Calculated properties

VNbCN [P3m1, no. 156] by DFT-PBEsol -> electronic DOS in a window of about ±0.2 eV centered on the Fermi energy 0.647 states/eV per atom, avg. Fermi velocity v<sub>F</sub> 2.816 10⁵ m/s
Co2Ni [I4/mcm] by DFT-PBEsol -> electronic DOS in a window of about ±0.2 eV centered on the Fermi energy 1.146 states/eV per atom, spin polarization near the Fermi level -73.42 %, maximum local spin moment 1.790 μ_B
AlNb<sub>2</sub>AsS<sub>4</sub> [P-3m1, no. 164] by DFT-PBE (remark: doubtful) -> electronic DOS in a window of about ±0.2 eV centered on the Fermi energy 0.185 states/eV per atom
AuGaSeTe [R3m, no. 160] by PBE+D3(BJ)+SOC -> electronic DOS in a window of about ±0.2 eV centered on the Fermi energy 0.192 states/eV per atom, avg. Fermi velocity v<sub>F</sub> 3.607 10⁵ m/s
B2 YIr by LDA (VWN) (remark: doubtful: the k-mesh, or the interpolation on it, may be too coarse) -> electronic DOS in a window of about ±0.2 eV centered on the Fermi energy 0.254 states/eV per atom, avg. Fermi velocity v<sub>F</sub> 2.290 10⁵ m/s
L12 TiCo<sub>3</sub> [Pm-3m, no. 221] by DFT-r2SCAN (remark: doubtful) -> electronic DOS in a window of about ±0.2 eV centered on the Fermi energy 0.824 states/eV per atom, avg. Fermi velocity v<sub>F</sub> 2.823 10⁵ m/s, spin polarization near the Fermi level -91.84 %, maximum local spin moment 1.277 μ_B
WReS<sub>2</sub>Se<sub>2</sub> [P-6m2, no. 187], -0.8% isotropic strain within the (11-20) plane by rev-vdW-DF2 -> electronic DOS in a window of about ±0.2 eV centered on the Fermi energy 0.360 states/eV per atom
Mn<sub>3</sub>Si [Pm-3m, no. 221] by PW91 -> electronic DOS in a window of about ±0.2 eV centered on the Fermi energy 1.077 states/eV per atom, avg. Fermi velocity v<sub>F</sub> 1.893 10⁵ m/s, spin polarization near the Fermi level 49.05 %, Hill-averaged shear modulus G<sub>H</sub> 52.58 GPa, Young's modulus (Voigt–Reuss–Hill average) 143.5 GPa, C11 189.2 GPa
InNb<sub>2</sub>AsS<sub>4</sub> [P-3m1, no. 164] by vdW-DF-C09 (remark: doubtful) -> electronic DOS in a window of about ±0.2 eV centered on the Fermi energy 0.378 states/eV per atom
VPtNi [Imm2, no. 44] by RPBE -> electronic DOS in a window of about ±0.2 eV centered on the Fermi energy 0.840 states/eV per atom, avg. Fermi velocity v<sub>F</sub> 3.464 10⁵ m/s
Hf<sub>2</sub>ZrWC<sub>4</sub> [C2/m, no. 12], -0.5% isotropic strain within the (100) plane by DFT-r2SCAN -> electronic DOS in a window of about ±0.2 eV centered on the Fermi energy 0.280 states/eV per atom, E<sub>strain</sub> 1.122 meV atom⁻¹, mean in-plane normal stress in the tension-positive convention -2.973 GPa
Sn<sub>4</sub>As<sub>3</sub> [R-3m, no. 166], under uniaxial strain of +3.6% in the [1-100] direction by optB88-vdW (remark: doubtful) -> electronic DOS in a window of about ±0.2 eV centered on the Fermi energy 0.392 states/eV per atom
CrMoN<sub>2</sub> [P6<sub>3</sub>/mmc, no. 194] by LDA (VWN) -> electronic DOS in a window of about ±0.2 eV centered on the Fermi energy 0.609 states/eV per atom
B2 NiAl [Pm-3m, no. 221], +1.6% (110) biaxial strain, out-of-plane dimension fixed by WC -> electronic DOS in a window of about ±0.2 eV centered on the Fermi energy 0.425 states/eV per atom, avg. Fermi velocity v<sub>F</sub> 7.234 10⁵ m/s
Ag<sub>3</sub>Zn<sub>3</sub>CdSn [Pmm2, no. 25], -0.8% isotropic strain within the (100) plane by DFT-PBEsol (remark: doubtful: the k-mesh, or the interpolation on it, may be too coarse) -> electronic DOS in a window of about ±0.2 eV centered on the Fermi energy 0.316 states/eV per atom
Mn3Se2 [P4mm], +6.75% shear strain between [100] and [001] by WC -> electronic DOS in a window of about ±0.2 eV centered on the Fermi energy 0.906 states/eV per atom, spin polarization near the Fermi level -22.07 %, maximum local spin moment 3.136 μ_B
NiPtS<sub>2</sub> [P-3m1, no. 164] by DFT-PBE -> electronic DOS in a window of about ±0.2 eV centered on the Fermi energy 0.561 states/eV per atom, avg. Fermi velocity v<sub>F</sub> 3.404 10⁵ m/s
TiTaNbN3 [P3m1], at 20 GPa by DFT-r2SCAN -> electronic DOS in a window of about ±0.2 eV centered on the Fermi energy 0.370 states/eV per atom
SnSi<sub>3</sub>C<sub>2</sub>Ge<sub>2</sub> [Pmm2, no. 25] by r²SCAN+rVV10 -> electronic DOS in a window of about ±0.2 eV centered on the Fermi energy 0.203 states/eV per atom
K<sub>2</sub>TaBiO<sub>6</sub> [P4/mmm, no. 123] by DFT-PBE (remark: doubtful) -> electronic DOS in a window of about ±0.2 eV centered on the Fermi energy 0.221 states/eV per atom
RhCuAl<sub>2</sub> [Fm-3m, no. 225] by LDA (VWN) -> electronic DOS in a window of about ±0.2 eV centered on the Fermi energy 0.360 states/eV per atom, avg. Fermi velocity v<sub>F</sub> 8.434 10⁵ m/s
AuCu3-type YIn<sub>3</sub> by DFT-PBE -> electronic DOS in a window of about ±0.2 eV centered on the Fermi energy 0.463 states/eV per atom, Hill-averaged shear modulus G<sub>H</sub> 25.36 GPa, Young's modulus (Voigt–Reuss–Hill average) 66.02 GPa, C11 86.91 GPa, C12 39.83 GPa, C44 26.64 GPa
SbTaAs<sub>2</sub>I<sub>2</sub> [P-6m2, no. 187] by r²SCAN+rVV10 -> electronic DOS in a window of about ±0.2 eV centered on the Fermi energy 0.734 states/eV per atom
Ru<sub>7</sub>Co [P4/mmm, no. 123], under uniaxial strain of +0.8% in the [001] direction by DFT-r2SCAN -> electronic DOS in a window of about ±0.2 eV centered on the Fermi energy 1.094 states/eV per atom, E<sub>strain</sub> 0.959 meV atom⁻¹, uniaxial stress σ (positive in tension) 2.933 GPa